HoNi4Au [F-43m] by r²SCAN (remark: metallic, and in good metals electrons carry most of the heat) → ratio of bulk to shear moduli (K/G) 2.22, speed of longitudinal sound waves 4.67 km/s, transverse elastic wave velocity vt 2.48 km/s, mean sound velocity vm 2.77 km/s, T_Debye 345 K, minimum lattice contribution to the thermal conductivity 0.94 W/m·K
NiAu2(CN)8·8H2O [P-1] by r2SCAN+rVV10 → ratio of bulk to shear moduli (K/G) 2.44, speed of longitudinal sound waves 3.51 km/s, transverse elastic wave velocity vt 1.81 km/s, mean sound velocity vm 2.03 km/s, T_Debye 266 K, minimum lattice contribution to the thermal conductivity 0.77 W/m·K
2H-LaBr2 [P6_3/mmc] by r2SCAN+rVV10 → ratio of bulk to shear moduli (K/G) 1.77, speed of longitudinal sound waves 2.74 km/s, transverse elastic wave velocity vt 1.55 km/s, mean sound velocity vm 1.73 km/s, T_Debye 159 K, minimum lattice contribution to the thermal conductivity 0.31 W/m·K
Pt2RhLa4 [C2/m] by r²SCAN (remark: metallic, and in good metals electrons carry most of the heat) → ratio of bulk to shear moduli (K/G) 3.06, speed of longitudinal sound waves 2.80 km/s, transverse elastic wave velocity vt 1.34 km/s, mean sound velocity vm 1.50 km/s, T_Debye 145 K, minimum lattice contribution to the thermal conductivity 0.32 W/m·K
CoCeSi [P4/nmm] by r²SCAN (remark: metallic, and in good metals electrons carry most of the heat) → ratio of bulk to shear moduli (K/G) 1.78, speed of longitudinal sound waves 4.33 km/s, transverse elastic wave velocity vt 2.45 km/s, mean sound velocity vm 2.73 km/s, T_Debye 307 K, minimum lattice contribution to the thermal conductivity 0.73 W/m·K
HfPd6Te [P4/mmm] by r²SCAN (remark: metallic, and in good metals electrons carry most of the heat) → ratio of bulk to shear moduli (K/G) 3.25, speed of longitudinal sound waves 4.27 km/s, transverse elastic wave velocity vt 1.99 km/s, mean sound velocity vm 2.24 km/s, T_Debye 263 K, minimum lattice contribution to the thermal conductivity 0.71 W/m·K
W2InAgO8 [P2/c] by r²SCAN → ratio of bulk to shear moduli (K/G) 2.88, speed of longitudinal sound waves 4.55 km/s, transverse elastic wave velocity vt 2.22 km/s, mean sound velocity vm 2.49 km/s, T_Debye 319 K, minimum lattice contribution to the thermal conductivity 0.92 W/m·K
CdK6Te4 [P6_3mc] by r2SCAN+rVV10 → ratio of bulk to shear moduli (K/G) 2.22, speed of longitudinal sound waves 2.76 km/s, transverse elastic wave velocity vt 1.47 km/s, mean sound velocity vm 1.64 km/s, T_Debye 143 K, minimum lattice contribution to the thermal conductivity 0.27 W/m·K
Mn3W3B4 [Amm2] by r²SCAN (remark: metallic, and in good metals electrons carry most of the heat) → ratio of bulk to shear moduli (K/G) 1.40, speed of longitudinal sound waves 6.59 km/s, transverse elastic wave velocity vt 3.99 km/s, mean sound velocity vm 4.41 km/s, T_Debye 604 K, minimum lattice contribution to the thermal conductivity 1.7 W/m·K
WMgPb2O6 [Pnma] by r²SCAN → ratio of bulk to shear moduli (K/G) 1.68, speed of longitudinal sound waves 4.39 km/s, transverse elastic wave velocity vt 2.53 km/s, mean sound velocity vm 2.81 km/s, T_Debye 355 K, minimum lattice contribution to the thermal conductivity 0.95 W/m·K
CaZn2(OH)6·2H2O [P21/c] by r²SCAN → ratio of bulk to shear moduli (K/G) 2.13, speed of longitudinal sound waves 4.71 km/s, transverse elastic wave velocity vt 2.53 km/s, mean sound velocity vm 2.82 km/s, T_Debye 401 K, minimum lattice contribution to the thermal conductivity 1.2 W/m·K
In2Mn3F8 [C2/m] by r2SCAN+U+rVV10 → ratio of bulk to shear moduli (K/G) 2.98, speed of longitudinal sound waves 2.74 km/s, transverse elastic wave velocity vt 1.32 km/s, mean sound velocity vm 1.48 km/s, T_Debye 169 K, minimum lattice contribution to the thermal conductivity 0.44 W/m·K
Rh3EuC [Pm-3m] by r²SCAN (remark: metallic, and in good metals electrons carry most of the heat) → ratio of bulk to shear moduli (K/G) 2.86, speed of longitudinal sound waves 5.13 km/s, transverse elastic wave velocity vt 2.50 km/s, mean sound velocity vm 2.81 km/s, T_Debye 342 K, minimum lattice contribution to the thermal conductivity 0.94 W/m·K
Zn4Pd2Mg3 [C2/m] by r²SCAN (remark: metallic, and in good metals electrons carry most of the heat) → ratio of bulk to shear moduli (K/G) 2.04, speed of longitudinal sound waves 4.62 km/s, transverse elastic wave velocity vt 2.52 km/s, mean sound velocity vm 2.81 km/s, T_Debye 331 K, minimum lattice contribution to the thermal conductivity 0.84 W/m·K
Sc2MgZrN [P4/mmm] by r²SCAN (remark: metallic, and in good metals electrons carry most of the heat) → ratio of bulk to shear moduli (K/G) 1.34, speed of longitudinal sound waves 7.38 km/s, transverse elastic wave velocity vt 4.51 km/s, mean sound velocity vm 4.98 km/s, T_Debye 563 K, minimum lattice contribution to the thermal conductivity 1.3 W/m·K
HfSrSiO5 [C2/c] by r²SCAN → ratio of bulk to shear moduli (K/G) 2.16, speed of longitudinal sound waves 5.87 km/s, transverse elastic wave velocity vt 3.14 km/s, mean sound velocity vm 3.51 km/s, T_Debye 441 K, minimum lattice contribution to the thermal conductivity 1.2 W/m·K